Q: What does RPBE on r2SCAN geometries give for Sb on Ni's site in amorphous Zr61Ni39 (mean over sites) (remark: not checked against measurements; a learned potential made the glass; only 2 sites gave a value)?
A: The site-substitution energy against elemental bulk Sb and Ni is -0.29 eV.

Q: What does RPBE//rev-vdW-DF2 give for an adlayer of acac on Mo(111) (1.55 nm² cell, acac: acetylacetonate) (remark: not checked against measurements)?
A: The ΔEf per adsorbate at θ = 0.6 nm⁻² (ref. CH₄(g), H₂O(g), H₂(g)) is 4.77 eV, the ΔEf per adsorbate at θ = 1.9 nm⁻² (ref. CH₄(g), H₂O(g), H₂(g)) is 4.89 eV, the ΔEf per adsorbate at θ = 2.6 nm⁻² (ref. CH₄(g), H₂O(g), H₂(g)) is 5.23 eV, the ΔEf per adsorbate at θ = 3.2 nm⁻² (ref. CH₄(g), H₂O(g), H₂(g)) is 5.55 eV and the ΔEf per adsorbate at θ = 3.9 nm⁻² (ref. CH₄(g), H₂O(g), H₂(g)) is 5.85 eV.

Q: What does PBEsol ΔSCF on r2SCAN+rVV10 geometries give for a Si atom (bonded to H and 3 N) of intact adsorbed SiH(NMe2)3 on clean NiAl(110) (coverage = 1.08/nm2) (remark: not checked against measurements; at best metastable, as a reacted form is lower; the hole is probably overscreened in this small cell)?
A: The core-level Si 2p3/2 binding-energy shift (relative to Si bonded to H and 3 N in gaseous SiH(NMe2)3, after adding the adsorbate-free surface's work function) is 0.78 eV.

Q: What does ωB97X-D3(BJ) give for gaseous AsCl3⁺ (doublet, cation of: arsenic trichloride)?
A: The harmonic vibrational frequency of mode 1 of 6 (ascending order) is 153 cm⁻¹, the harmonic vibrational frequency of mode 2 of 6 (ascending order) is 154 cm⁻¹, the harmonic vibrational frequency of mode 3 of 6 (ascending order) is 186 cm⁻¹, the harmonic vibrational frequency of mode 4 of 6 (ascending order) is 449 cm⁻¹, the harmonic vibrational frequency of mode 5 of 6 (ascending order) is 500 cm⁻¹ and the harmonic vibrational frequency of mode 6 of 6 (ascending order) is 500 cm⁻¹.

Q: What does B2GP-PLYP-D3(BJ)//ωB97X-D3(BJ) give for dissociative ionization of gas-phase PHF₂ by electron impact to give PHF⁺ + F + 2e⁻ (remark: not checked against measurements)?
A: The Eth (thermochemical, 0 K) is 14.48 eV.

Q: What does HSE06 on r2SCAN geometries give for a Zn atom (neighbours O at 1.97, 2.02, 2.12 and 2.17 Å; H at 1.71 Å; nearest metal Ga at 2.74 Å; 1.71 Å from the defect) at interstitial H (charge -1; as H on metal; nearest metals Zn at 1.7 Å, Ga at 1.8 Å, In at 2.6 Å, Ga at 3.2 Å and Zn at 3.2 Å) in In-Ga-Zn oxide (amorphous, 3:1:2 metal atomic ratio) (remark: such values missed their lab check; a learned potential made the glass; usually not the lowest form at this charge)?
A: The ⁶⁷Zn quadrupolar coupling constant C_Q is -11.1 MHz and the asymmetry ηQ of the quadrupole coupling tensor is 0.54.

Q: What does r²SCAN give for an O atom (bonded to 2 Ga and 2 Zn; to 1 Ga and 2 Zn without the defect; 3.56 Å from the defect) at interstitial H (charge +1; as a hydroxyl; nearest metals Zn at 2.4 Å, Zn at 2.5 Å, Zn at 2.6 Å, Zn at 2.8 Å and Zn at 2.9 Å) in amorphous In-Ga-Zn oxide (In:Ga:Zn = 1:3:6) (remark: such values missed their lab check; a learned potential made the glass; includes a lasting rearrangement of the glass)?
A: The ¹⁷O C_Q is -3.12 MHz and the asymmetry ηQ of the quadrupole coupling tensor is 0.32.

Q: What does PBEsol give for the band of the umbrella of CH3 bonded to Si (mixed with the umbrella of CH3 bonded to Al and Si; 2 modes per cell) at the reacting site after the step SiMe3(NMe2) → SiMe3* + NMe2* on bare AlN(10-10) (0.9 nm² cell) (remark: not checked against measurements; the product may have lower forms; rough, from few k-points)?
A: The total in-plane IR intensity per cell (both components added) is 48 km/mol.

Task: estimate the rev-vdW-DF2 on r2SCAN+rVV10 geometries result for one CH4 molecule in amorphous H₁₂Si₁₀₈ (a-Si:H, 10 at.% H) (deepest energy well in a single cell, centered 2.86 Å from the closest atom of the undisturbed matrix, with a closest contact of 2.41 Å between H and Si) (remark: not checked against measurements; a learned potential made the glass).
Answer: solution energy E_sol (gas-phase reference, negative = bound) 0.67 eV

Task: estimate the r2SCAN-D4//PBE0-D3(BJ) result for the gas-phase reaction RuF → Ru + F (remark: not checked against measurements; spin-orbit coupling is treated only roughly).
Answer: bond dissociation enthalpy (BDE) at 298 K 411.4 kJ/mol

Q: What does BEEF-vdW on rescaled rev-vdW-DF2 geometries give for inward diffusion of H at the Si-terminated IrSi(011) surface (axes b < a < c, 1.3 H atoms/nm², from its most stable site on the surface to that up to 2.15 Å deep) (remark: not checked against measurements)?
A: The Ea (overall, without ZPE) is 1.35 eV.

Task: estimate the RPBE//rev-vdW-DF2 result for OH adsorbed on Pt(111) (remark: the same calculation in rev-vdW-DF2 missed its lab check).
Answer: formation energy ΔEf with respect to gaseous H₂O and H₂ 1.13 eV